Relaxed structures from a DFT study of SiH2Cl2 adsorbed on Si-terminated C54-TiSi2(111) precovered with 3.9 (Cp) per nm²

They can include metastable forms and reference structures, such as a clean host or a free molecule. Learned potentials proposed many of the starting structures, and made any amorphous part.

A slab (C35Cl2H37Si65Ti32), relaxed in rev-vdW-DF2 with the first 40 atoms held:
171
Lattice="13.9682 0 0 -5.9337 13.0041 0 0 0 27.5" pbc="T T F"
Si 10.981 0.555 6
Si 1.509 2.181 6
Si 6.006 3.806 6
Si 10.502 5.432 6
Si 1.03 7.057 6
Si 5.526 8.683 6
Si -3.946 10.308 6
Si 0.551 11.934 6
Si 8.08 1.548 6.934
Si -1.392 3.174 6.934
Si 3.104 4.799 6.934
Si 7.601 6.425 6.934
Si -1.871 8.05 6.934
Si 2.625 9.676 6.934
Si 7.122 11.301 6.934
Si -2.35 12.927 6.934
Ti 13.449 0.798 7.256
Ti 3.977 2.423 7.256
Ti 8.473 4.049 7.256
Ti -0.999 5.674 7.256
Ti 3.498 7.3 7.256
Ti 7.994 8.925 7.256
Ti -1.478 10.551 7.256
Ti 3.019 12.176 7.256
Ti 6.051 0.165 8.19
Ti 10.548 1.791 8.19
Ti 1.076 3.416 8.19
Ti 5.572 5.042 8.19
Ti 10.068 6.667 8.19
Ti 0.597 8.293 8.19
Ti 5.093 9.918 8.19
Ti -4.379 11.544 8.19
Si 1.948 1.04 8.512
Si 6.445 2.666 8.512
Si 10.941 4.291 8.512
Si 1.469 5.917 8.512
Si 5.965 7.542 8.512
Si -3.506 9.168 8.512
Si 0.99 10.793 8.512
Si 5.486 12.419 8.512
Si -1.461 6.955 9.441
Si 7.513 10.224 9.446
Si -1.937 11.839 9.445
Si 8.493 0.458 9.457
Si 12.996 2.088 9.46
Si 3.539 3.697 9.457
Si 8.012 5.344 9.457
Si 3.024 8.587 9.454
Si 4.351 1.29 9.716
Si 8.853 2.911 9.735
Si -0.633 4.551 9.727
Si 3.865 6.157 9.719
Si -1.114 9.405 9.713
Si 3.384 11.056 9.742
Si 8.36 7.807 9.767
Si 7.885 12.684 9.758
Si 1.446 2.29 10.529
Si 0.474 12.062 10.533
Si 10.95 0.684 10.591
Si 5.942 3.914 10.582
Si 10.423 5.536 10.584
Si 0.934 7.162 10.582
Si 5.479 8.788 10.566
Si -3.993 10.431 10.551
Ti -3.127 8.017 11.132
Ti -3.601 12.91 11.134
Ti 6.84 1.522 11.191
Ti 11.329 3.162 11.157
Ti 1.865 4.787 11.165
Ti 6.357 6.393 11.178
Ti 1.355 9.658 11.153
Ti 5.872 11.274 11.187
Ti 3.965 2.507 11.88
Ti 8.389 4.096 11.901
Ti -1.145 5.773 11.893
Ti 3.352 7.32 11.883
Ti -1.543 10.622 11.889
Ti 13.39 0.898 12.002
Ti 2.954 12.202 12.012
Ti 7.919 8.967 12.059
Si 4.78 0.145 12.214
Si 9.362 1.728 12.247
Si -0.229 3.459 12.194
Si 8.841 6.574 12.233
Si -0.64 8.226 12.224
Si 3.838 9.809 12.176
Si 8.35 11.527 12.212
Si 4.351 4.981 12.251
Si 1.679 2.165 12.864
Si -3.809 10.014 12.92
Si 0.599 11.647 12.947
Si 11.129 0.138 13.049
Si 5.535 8.261 12.994
Si 6.144 3.52 13.135
Si 1.124 6.764 13.127
Si 10.622 5.182 13.174
H -1.411 10.546 13.898
C -2.462 10.383 14.328
H 12.717 2.14 14.462
H 7.521 9.941 14.475
H 8.415 0.234 14.679
C 12.76 1.075 14.684
C 7.256 8.912 14.712
H 4.161 11.116 14.745
C 2.223 12.183 14.74
C 3.083 11.082 14.836
H 0.96 0.666 14.876
H 10.384 2.587 14.915
H -2.184 8.191 14.883
H -2.927 12.537 14.864
C -0.069 0.331 14.989
H 9.055 4.883 14.973
H -0.673 4.982 14.983
H 9.2 7.923 15.012
C 5.878 8.464 14.983
C 0.857 11.692 14.976
C 11.576 0.258 15.054
H 3.767 2.653 15.065
C 5.919 3.396 15.116
C 10.145 4.814 15.097
C 1.006 6.505 15.123
C 8.117 7.879 15.082
C -2.457 9.192 15.217
C 2.313 9.928 15.176
C -2.853 11.505 15.207
H 5.735 4.471 15.29
C 0.359 5.188 15.258
H 2.708 8.921 15.269
H 5.101 9.163 15.303
C 0.986 10.293 15.302
H 0.054 12.335 15.345
C 4.779 2.507 15.44
H 0.424 7.39 15.421
H 10.69 0.719 15.506
C 10.655 3.483 15.465
H 0.147 9.64 15.544
C 7.343 6.814 15.635
C 6.008 7.163 15.599
C 7.567 12.109 15.606
C 2.345 6.32 15.714
C 6.193 12.066 15.667
C 1.268 4.301 15.781
H 3.083 7.106 15.844
C 7.055 2.826 15.874
H 8.06 3.24 15.905
H 1.088 3.243 15.975
H 7.738 5.889 16.047
H 5.175 6.563 15.958
H 8.254 11.352 15.979
C 2.493 5.008 16.073
C 10.729 5.722 16.109
H 5.609 11.281 16.141
H 10.53 6.787 16.179
C 5.218 1.51 16.265
C 6.627 1.712 16.538
C 11.495 3.604 16.536
H 3.38 4.559 16.517
C -2.84 9.588 16.47
C -3.079 11.015 16.464
H 4.611 0.697 16.666
C 11.532 4.994 16.94
H 12.056 2.798 17.011
H 7.24 1.075 17.176
H -2.959 8.94 17.338
H -3.402 11.596 17.328
H 2.35 11.693 17.682
H -1.842 5.387 17.764
Cl 4.215 9.516 18.163
H 1.319 9.503 18.291
Si 2.416 10.472 18.518
Cl 2.357 11.055 20.491

A slab (C35Cl2H37Si65Ti32), relaxed in rev-vdW-DF2 with the first 40 atoms held:
171
Lattice="13.9682 0 0 -5.9337 13.0041 0 0 0 27.5" pbc="T T F"
Si 10.981 0.555 6
Si 1.509 2.181 6
Si 6.006 3.806 6
Si 10.502 5.432 6
Si 1.03 7.057 6
Si 5.526 8.683 6
Si -3.946 10.308 6
Si 0.551 11.934 6
Si 8.08 1.548 6.934
Si -1.392 3.174 6.934
Si 3.104 4.799 6.934
Si 7.601 6.425 6.934
Si -1.871 8.05 6.934
Si 2.625 9.676 6.934
Si 7.122 11.301 6.934
Si -2.35 12.927 6.934
Ti 13.449 0.798 7.256
Ti 3.977 2.423 7.256
Ti 8.473 4.049 7.256
Ti -0.999 5.674 7.256
Ti 3.498 7.3 7.256
Ti 7.994 8.925 7.256
Ti -1.478 10.551 7.256
Ti 3.019 12.176 7.256
Ti 6.051 0.165 8.19
Ti 10.548 1.791 8.19
Ti 1.076 3.416 8.19
Ti 5.572 5.042 8.19
Ti 10.068 6.667 8.19
Ti 0.597 8.293 8.19
Ti 5.093 9.918 8.19
Ti -4.379 11.544 8.19
Si 1.948 1.04 8.512
Si 6.445 2.666 8.512
Si 10.941 4.291 8.512
Si 1.469 5.917 8.512
Si 5.965 7.542 8.512
Si -3.506 9.168 8.512
Si 0.99 10.793 8.512
Si 5.486 12.419 8.512
Si -1.457 6.95 9.446
Si 7.513 10.221 9.447
Si -1.936 11.834 9.444
Si 8.493 0.458 9.456
Si 12.993 2.086 9.457
Si 3.543 3.694 9.452
Si 8.012 5.344 9.46
Si 3.024 8.583 9.452
Si 4.349 1.288 9.713
Si 8.851 2.91 9.736
Si -0.628 4.547 9.729
Si 3.86 6.16 9.722
Si -1.112 9.397 9.718
Si 3.383 11.055 9.738
Si 8.363 7.806 9.771
Si 7.882 12.681 9.752
Si 1.439 2.286 10.526
Si 0.471 12.07 10.525
Si 10.947 0.683 10.589
Si 5.938 3.916 10.581
Si 10.423 5.535 10.584
Si 0.936 7.162 10.615
Si 5.475 8.784 10.568
Si -3.989 10.423 10.552
Ti 1.861 4.77 11.125
Ti -3.118 8.015 11.145
Ti 1.346 9.675 11.121
Ti -3.604 12.904 11.126
Ti 6.838 1.526 11.192
Ti 11.331 3.16 11.153
Ti 6.351 6.393 11.184
Ti 5.868 11.27 11.183
Ti 3.961 2.506 11.876
Ti 8.392 4.096 11.902
Ti -1.142 5.769 11.894
Ti 3.322 7.321 11.896
Ti -1.531 10.612 11.89
Ti 13.385 0.891 11.998
Ti 2.958 12.208 12.009
Ti 7.913 8.966 12.061
Si 4.774 0.144 12.208
Si 9.365 1.733 12.246
Si -0.221 3.457 12.207
Si 4.338 4.985 12.246
Si 8.832 6.576 12.236
Si 3.824 9.809 12.167
Si 8.349 11.523 12.207
Si -0.596 8.211 12.268
Si 1.68 2.113 12.851
Si -3.806 10.02 12.922
Si 0.603 11.656 12.934
Si 11.131 0.133 13.043
Si 5.516 8.264 12.995
Si 6.135 3.53 13.129
Si 10.622 5.2 13.172
Si 1.136 6.677 13.203
H -1.402 10.559 13.897
C -2.457 10.413 14.322
H 12.77 2.108 14.414
H 7.549 9.936 14.48
H 8.497 0.242 14.622
C 12.787 1.047 14.652
C 7.257 8.914 14.713
H 4.181 11.081 14.722
C 2.275 12.199 14.694
H 2.052 4.046 14.765
H -0.276 5.403 14.833
C 3.103 11.075 14.82
H -2.888 12.578 14.847
H 0.976 0.602 14.867
H 10.581 2.654 14.9
H -2.206 8.224 14.889
C -0.059 0.287 14.98
C 11.584 0.266 15.042
C 0.713 5.862 14.991
H 9.173 7.872 15.017
C 5.868 8.5 14.977
C 0.897 11.753 14.951
C 5.97 3.45 15.118
H 9.132 4.886 15.079
C 10.227 4.861 15.123
C 8.089 7.858 15.083
H 3.78 2.829 15.202
C -2.474 9.228 15.218
C 2.307 9.951 15.197
C -2.836 11.546 15.193
H 5.852 4.534 15.284
C 1.834 4.961 15.311
H 2.662 8.93 15.326
H 5.099 9.211 15.288
C 0.991 10.362 15.317
H 0.116 12.428 15.311
C 10.862 3.568 15.413
H 10.712 0.758 15.488
C 4.803 2.63 15.514
C 7.285 6.809 15.623
C 5.957 7.193 15.584
H 0.136 9.74 15.572
C 7.55 12.091 15.627
C 6.176 12.078 15.686
C 7.114 2.822 15.818
H 8.142 3.177 15.786
H 5.094 6.619 15.921
C 10.883 5.81 16.043
H 7.657 5.868 16.024
C 0.796 6.933 16.001
H 8.22 11.331 16.026
H 0.069 7.736 16.1
H 10.61 6.854 16.154
H 5.574 11.32 16.182
C 5.23 1.612 16.321
C 11.853 3.755 16.341
C 2.549 5.499 16.348
C 6.662 1.737 16.514
C -2.86 9.635 16.466
C -3.077 11.066 16.451
H 12.533 2.995 16.723
C -2.113 5.145 16.738
H 4.602 0.838 16.761
H 3.446 5.068 16.794
C 1.906 6.721 16.776
H 7.273 1.07 17.121
H -2.993 8.993 17.337
H -3.394 11.657 17.31
H -1.429 5.584 17.465
H 2.483 11.934 17.542
H 2.254 7.359 17.588
Cl 4.223 9.717 18.241
H 1.335 9.894 18.403
Si 2.491 10.813 18.509
Cl 2.499 11.615 20.404

A slab (C35Cl2H37Si65Ti32), relaxed in rev-vdW-DF2 with the first 40 atoms held:
171
Lattice="13.9682 0 0 -5.9337 13.0041 0 0 0 27.5" pbc="T T F"
Si 10.981 0.555 6
Si 1.509 2.181 6
Si 6.006 3.806 6
Si 10.502 5.432 6
Si 1.03 7.057 6
Si 5.526 8.683 6
Si -3.946 10.308 6
Si 0.551 11.934 6
Si 8.08 1.548 6.934
Si -1.392 3.174 6.934
Si 3.104 4.799 6.934
Si 7.601 6.425 6.934
Si -1.871 8.05 6.934
Si 2.625 9.676 6.934
Si 7.122 11.301 6.934
Si -2.35 12.927 6.934
Ti 13.449 0.798 7.256
Ti 3.977 2.423 7.256
Ti 8.473 4.049 7.256
Ti -0.999 5.674 7.256
Ti 3.498 7.3 7.256
Ti 7.994 8.925 7.256
Ti -1.478 10.551 7.256
Ti 3.019 12.176 7.256
Ti 6.051 0.165 8.19
Ti 10.548 1.791 8.19
Ti 1.076 3.416 8.19
Ti 5.572 5.042 8.19
Ti 10.068 6.667 8.19
Ti 0.597 8.293 8.19
Ti 5.093 9.918 8.19
Ti -4.379 11.544 8.19
Si 1.948 1.04 8.512
Si 6.445 2.666 8.512
Si 10.941 4.291 8.512
Si 1.469 5.917 8.512
Si 5.965 7.542 8.512
Si -3.506 9.168 8.512
Si 0.99 10.793 8.512
Si 5.486 12.419 8.512
Si -1.457 6.95 9.447
Si 7.513 10.22 9.448
Si -1.936 11.834 9.444
Si 8.493 0.46 9.455
Si 12.992 2.086 9.457
Si 3.543 3.694 9.451
Si 8.011 5.343 9.46
Si 3.025 8.583 9.452
Si 4.349 1.288 9.713
Si 8.851 2.912 9.736
Si -0.628 4.547 9.729
Si 3.86 6.16 9.722
Si -1.112 9.396 9.718
Si 3.383 11.056 9.737
Si 8.363 7.805 9.769
Si 7.881 12.68 9.754
Si 1.44 2.285 10.526
Si 0.471 12.07 10.526
Si 10.948 0.682 10.589
Si 5.938 3.916 10.582
Si 10.423 5.534 10.585
Si 0.937 7.162 10.615
Si 5.472 8.783 10.565
Si -3.99 10.423 10.551
Ti 1.86 4.769 11.124
Ti -3.117 8.014 11.146
Ti 1.345 9.675 11.119
Ti -3.604 12.904 11.126
Ti 6.837 1.526 11.191
Ti 11.331 3.159 11.154
Ti 6.35 6.394 11.185
Ti 5.869 11.267 11.187
Ti 3.959 2.506 11.874
Ti 8.388 4.095 11.905
Ti -1.142 5.768 11.895
Ti 3.327 7.322 11.898
Ti -1.53 10.613 11.89
Ti 13.383 0.889 11.998
Ti 2.954 12.208 12.008
Ti 7.92 8.967 12.056
Si 4.777 0.144 12.208
Si 9.363 1.732 12.243
Si -0.221 3.456 12.205
Si 4.337 4.984 12.245
Si 8.834 6.573 12.235
Si 3.818 9.811 12.166
Si 8.348 11.523 12.211
Si -0.595 8.21 12.271
Si 1.678 2.117 12.852
Si -3.804 10.023 12.92
Si 0.604 11.651 12.936
Si 11.126 0.131 13.041
Si 5.524 8.287 12.992
Si 6.128 3.528 13.134
Si 10.622 5.193 13.177
Si 1.14 6.673 13.201
H -1.404 10.571 13.899
C -2.459 10.427 14.32
H 12.747 2.11 14.406
H 7.653 9.877 14.516
H 8.493 0.226 14.627
C 12.768 1.047 14.638
C 7.31 8.869 14.743
H 4.185 11.072 14.717
C 2.274 12.181 14.694
H 0.961 0.605 14.849
H 2.135 4.072 14.774
H -0.24 5.35 14.816
C 3.108 11.06 14.816
H -2.891 12.591 14.846
H 10.432 2.653 14.924
H -2.222 8.238 14.878
C -0.073 0.289 14.963
C 11.569 0.267 15.039
C 0.731 5.842 14.983
C 5.9 8.516 14.972
C 0.898 11.729 14.953
C 5.93 3.433 15.12
C 10.25 4.886 15.138
H 9.158 4.994 15.115
H 9.171 7.739 15.07
C 8.086 7.776 15.12
H 3.772 2.703 15.194
C -2.492 9.239 15.211
C 2.317 9.932 15.191
C -2.846 11.558 15.189
H 5.752 4.509 15.285
C 1.874 4.975 15.322
H 2.677 8.912 15.319
H 5.161 9.259 15.28
C 0.999 10.336 15.314
H 0.117 12.4 15.319
C 10.785 3.546 15.431
H 10.697 0.759 15.483
C 4.803 2.555 15.51
C 7.225 6.757 15.632
C 5.917 7.199 15.567
H 0.148 9.709 15.569
C 7.539 12.094 15.616
C 6.165 12.082 15.685
C 7.099 2.864 15.829
H 8.108 3.269 15.8
H 5.022 6.659 15.876
H 7.547 5.796 16.028
C 0.759 6.91 16.001
H 8.211 11.337 16.015
C 10.983 5.782 16.052
H 0.005 7.688 16.09
H 10.795 6.846 16.159
H 5.567 11.327 16.19
C 5.276 1.562 16.321
C 11.788 3.66 16.357
C 2.548 5.527 16.379
C -3.105 11.074 16.442
C 6.699 1.756 16.52
C -2.894 9.643 16.455
H 12.407 2.85 16.742
C -2.066 5.047 16.748
H 4.683 0.76 16.763
H 3.446 5.12 16.844
C 1.856 6.726 16.8
H 7.34 1.119 17.13
H -3.043 8.998 17.322
H -3.432 11.663 17.299
H -1.348 5.433 17.47
H 2.496 11.911 17.538
H 2.165 7.367 17.626
Cl 4.212 9.671 18.226
H 1.326 9.881 18.39
Si 2.493 10.786 18.5
Cl 2.512 11.579 20.399

A slab (C35Cl2H37Si65Ti32), relaxed in rev-vdW-DF2 with the first 40 atoms held:
171
Lattice="13.9682 0 0 -5.9337 13.0041 0 0 0 27.5" pbc="T T F"
Si 10.981 0.555 6
Si 1.509 2.181 6
Si 6.006 3.806 6
Si 10.502 5.432 6
Si 1.03 7.057 6
Si 5.526 8.683 6
Si -3.946 10.308 6
Si 0.551 11.934 6
Si 8.08 1.548 6.934
Si -1.392 3.174 6.934
Si 3.104 4.799 6.934
Si 7.601 6.425 6.934
Si -1.871 8.05 6.934
Si 2.625 9.676 6.934
Si 7.122 11.301 6.934
Si -2.35 12.927 6.934
Ti 13.449 0.798 7.256
Ti 3.977 2.423 7.256
Ti 8.473 4.049 7.256
Ti -0.999 5.674 7.256
Ti 3.498 7.3 7.256
Ti 7.994 8.925 7.256
Ti -1.478 10.551 7.256
Ti 3.019 12.176 7.256
Ti 6.051 0.165 8.19
Ti 10.548 1.791 8.19
Ti 1.076 3.416 8.19
Ti 5.572 5.042 8.19
Ti 10.068 6.667 8.19
Ti 0.597 8.293 8.19
Ti 5.093 9.918 8.19
Ti -4.379 11.544 8.19
Si 1.948 1.04 8.512
Si 6.445 2.666 8.512
Si 10.941 4.291 8.512
Si 1.469 5.917 8.512
Si 5.965 7.542 8.512
Si -3.506 9.168 8.512
Si 0.99 10.793 8.512
Si 5.486 12.419 8.512
Si -1.457 6.949 9.447
Si 7.512 10.22 9.448
Si -1.935 11.833 9.444
Si 8.494 0.457 9.456
Si 12.993 2.086 9.456
Si 3.544 3.692 9.452
Si 8.012 5.342 9.46
Si 3.025 8.583 9.451
Si 4.349 1.286 9.712
Si 8.851 2.911 9.737
Si -0.627 4.546 9.729
Si 3.859 6.158 9.72
Si -1.111 9.396 9.719
Si 3.384 11.054 9.74
Si 8.362 7.806 9.768
Si 7.881 12.68 9.751
Si 1.438 2.284 10.526
Si 0.476 12.069 10.531
Si 10.947 0.682 10.589
Si 5.939 3.916 10.584
Si 10.423 5.533 10.585
Si 0.936 7.161 10.614
Si 5.468 8.785 10.564
Si -3.987 10.421 10.551
Ti 1.862 4.769 11.124
Ti -3.117 8.013 11.147
Ti 1.349 9.673 11.122
Ti -3.603 12.903 11.125
Ti 6.838 1.527 11.187
Ti 11.333 3.16 11.153
Ti 6.349 6.395 11.18
Ti 5.868 11.269 11.185
Ti 3.962 2.502 11.875
Ti 8.39 4.095 11.905
Ti -1.14 5.769 11.892
Ti 3.328 7.322 11.894
Ti -1.53 10.608 11.891
Ti 13.384 0.888 11.997
Ti 2.954 12.21 12.011
Ti 7.916 8.966 12.056
Si 4.781 0.138 12.206
Si 9.367 1.735 12.248
Si -0.22 3.458 12.209
Si 4.343 4.981 12.248
Si 8.827 6.574 12.232
Si 3.82 9.812 12.176
Si 8.349 11.521 12.205
Si -0.59 8.207 12.274
Si 1.682 2.116 12.852
Si -3.806 10.021 12.922
Si 0.603 11.633 12.942
Si 11.131 0.132 13.042
Si 5.522 8.277 12.987
Si 6.132 3.511 13.136
Si 10.624 5.218 13.176
Si 1.149 6.67 13.199
H -1.399 10.535 13.898
C -2.457 10.413 14.319
H 12.807 2.08 14.401
H 7.598 9.891 14.495
H 8.48 0.244 14.596
C 12.806 1.018 14.637
C 7.28 8.874 14.717
C 2.264 12.201 14.688
H 0.994 0.537 14.811
H 10.717 2.689 14.846
H 2.105 4.028 14.76
H -0.213 5.393 14.845
H 4.176 11.096 14.753
H -2.852 12.587 14.84
C -0.044 0.238 14.936
H -2.246 8.219 14.894
C 3.099 11.089 14.863
C 0.886 11.751 14.947
C 0.777 5.853 14.993
H 9.17 7.782 14.995
C 5.883 8.49 14.974
C 11.6 0.256 15.05
C 5.964 3.402 15.124
H 9.157 4.844 15.109
C 10.251 4.867 15.142
C 8.087 7.792 15.065
H 3.791 2.724 15.235
C -2.501 9.228 15.217
C -2.821 11.554 15.185
H 5.813 4.481 15.299
C 1.893 4.943 15.309
H 5.127 9.214 15.284
C 2.311 9.973 15.27
H 0.103 12.43 15.296
C 10.966 3.605 15.372
H 2.673 8.96 15.438
C 0.99 10.373 15.361
H 10.733 0.76 15.494
C 4.823 2.553 15.536
C 7.257 6.751 15.582
C 5.939 7.168 15.552
H 0.137 9.755 15.633
C 7.559 12.048 15.591
C 6.185 12.061 15.682
C 7.131 2.806 15.815
H 8.151 3.181 15.763
H 5.062 6.604 15.869
H 7.605 5.791 15.956
C 0.865 6.916 16.012
H 8.226 11.282 15.981
C 10.889 5.829 16.055
H 0.146 7.726 16.111
H 10.559 6.851 16.212
H 5.581 11.314 16.191
C 5.283 1.554 16.347
C 11.994 3.834 16.251
C 2.604 5.463 16.356
C -3.078 11.081 16.443
C 6.714 1.713 16.52
C -2.889 9.646 16.461
H -1.214 3.116 16.556
C -2.036 5.208 16.688
H 4.679 0.77 16.804
H 3.491 5.018 16.807
C 1.967 6.689 16.791
H 7.349 1.058 17.117
H -3.039 9.01 17.333
H -3.388 11.679 17.298
H -1.345 5.67 17.393
H 2.312 7.318 17.612
Cl 1.619 1.763 17.704
H 12.769 1.081 17.841
Si -0.012 1.026 18.724
Cl 8.35 12.068 19.259
H -0.167 1.818 19.967
